Calculated properties

PET-MAD-S 1.6 (machine-learned potential) gives rhombohedral GaAl$_3$P$_2$Sb$_2$ [R3m, no. 160] a stiffness matrix element C44 of 31.63 GPa, a ν (Hill average) of 0.264, a Vickers hardness (empirical model) of 5.182 GPa, a polycrystalline longitudinal elastic wave velocity v$_l$ of 5.289 km/s, a polycrystalline shear wave velocity of 2.995 km/s and a Θ$_D$ (elastic) of 340.2 K.